Calculated properties

When the (10-10) surface of HfAu2Al (P63/mmc) (11.4 Å film) is calculated with HISS, the calculated band gap is 0.00 eV.
When the Pd_Cu defect (next to 1 Al and 7 Zn) in Cu6Zn5Al (C2/m, no. 12) (1-in-18 replacement) is calculated with BEEF-vdW, the density of states within about 0.4 eV of the Fermi level is 0.232 states/eV per atom.
We ran r2SCAN meta-GGA on the (11-20) surface of LaSF (P-6m2) (12.3 Å film) and found that its ionization potential is 5.31 eV.
When Rb2AgPS4 (P-1, no. 2) is calculated with HSE06 hybrid DFT, the formation energy is -0.85 eV/atom.
When Al substituting for Co in Ac2CoSnO6 (C2/m) (1 in 4) is calculated with PBEsol+SOC (remark: not the ground state), the net spin moment of the cell is 7.99 μB, the largest spin moment on one atom is 2.347 μB and the largest orbital moment on one atom, in size is 0.311 μB.
We ran r2SCAN meta-GGA on ZrTi5C6 (P4/mmm, no. 123) and found that its density of states within about 0.4 eV of the Fermi level is 0.140 states/eV per atom.
We ran r2SCAN meta-GGA on Y5Ir3 (Cc, no. 9) and found that its density of states within about 0.4 eV of the Fermi level is 0.664 states/eV per atom.
When the Sn_V defect (site 2 of 2) in YInV2O8 (I-4m2, no. 119) (1-in-6 replacement) is calculated with DFT (PBEsol), the substitution energy is 6.44 eV.
We ran HSE06 hybrid DFT on the neutral V_Al defect (site 2 of 3) in Sr2Zn3InAl4 (P-4m2, no. 115) (periodic cell with 30 atoms) and found that its density of states within about 0.4 eV of the Fermi level is 0.316 states/eV per atom.
When a (001)-oriented slab of Hf2PtAu (roughly 13 angstroms thick, using the ordered phase's crystallographic axes, outermost hafnium atoms replaced by scandium) is calculated with r2SCAN meta-GGA, the density of states within about 0.2 eV of the Fermi level is 0.560 states/eV per atom.
When LaScZrPt2 (F222, no. 22) is calculated with MS-B86bl, the density of states within about 0.4 eV of the Fermi level is 0.817 states/eV per atom.
We ran AM05 on a neutral Mg vacancy (site 3 of 5) in Mg14InSn (P4/mmm) (32-atom cell) and found that its density of states within about 0.4 eV of the Fermi level is 0.416 states/eV per atom.
When L12 Ni3Fe (Pm-3m) is calculated with PBEsol+SOC, the density of states within about 0.4 eV of the Fermi level is 0.910 states/eV per atom, the largest spin moment on one atom is 2.862 μB and the largest orbital moment on one atom, in size is 0.055 μB. Measurements on it find an ordered moment of 2.97 μB (Cu3Au type (L1_2), for Fe, 298 K, neutron diffraction and magnetization).
When the neutral V_Ta defect (site 2 of 2) in LaAlTa2O8 (Cm, no. 8) (periodic cell with 48 atoms) is calculated with SCAN+rVV10, the net spin moment of the cell is 1 μB and the largest spin moment on one atom is 0.696 μB.
We ran DFT (PBEsol) on a (010)-oriented surface of CuGe2P3 (Cc, no. 9) (17.0 Å slab) and found that its surface energy is 0.91 J/m2.
When a neutral Zn vacancy in Sr2ZnIn2 (C2/m) (30-atom cell) is calculated with DFT (PBEsol), the density of states within about 0.4 eV of the Fermi level is 0.707 states/eV per atom.
When a (110)-oriented slab of Mg2Cr2O7 (film thickness ~15 Å, plane indexed on the ordered lattice) is calculated with r2SCAN meta-GGA, the ionization potential is 5.22 eV.
When a (11-20)-oriented surface of Ta2CN (P-6m2, no. 187) (7.4 Å slab) is calculated with BEEF-vdW, the density of states within about 0.2 eV of the Fermi level is 0.562 states/eV per atom.
We ran DFT (PBEsol) on a (110)-oriented surface of SrB6 (Pm-3m, no. 221) (11.8 Å slab) and found that its work function is 4.95 eV. In the lab, SrB6 (Pm-3m) shows a work function of 2.67 eV (thermionic emitter).
We ran HSE06 hybrid DFT on a neutral Pb vacancy (site 2 of 4) in Pb7SeTe6 (I4/mmm) (28-atom cell) and found that its calculated widest gap near the Fermi level is 0.816 eV and its calculated gap between filled and empty levels is 0.816 eV.
We ran PET-MAD-S 1.6 (machine-learned potential) on the neutral V_Ge defect in Zr4InGe (P4/mcc, no. 124) (24 atoms per supercell, pure elements as reference) and found that its formation energy is 3.09 eV.
When the Sb_Se defect in ordered SnSe0.25Te0.75 (P2/c, no. 13) (1-in-4 replacement) is calculated with r2SCAN meta-GGA (remark: doubtful: the cells may differ in a second way, such as a distortion that only some of them made, so their differences needn't come from the stated change), the lattice constant a is 7.695 Å, the lattice constant b is 9.061 Å, the lattice constant c is 7.692 Å, the mean distance from the doped site to its 6 nearest neighbours is 3.079 Å and the change in volume per atom is 1.737 %.
We ran HSE06 hybrid DFT on 8H-ZnS (P63mc) and found that its calculated widest gap near the Fermi level is 3.402 eV and its calculated gap between filled and empty levels is 3.402 eV. When ZnS (P63mc) is measured, the band gap is 3.83 eV (8H).
We ran SevenNet-0 (machine-learned potential) on the Ga_Si defect in X1-Lu2SiO5 (1-in-4 replacement) and found that its substitution energy is 4.64 eV.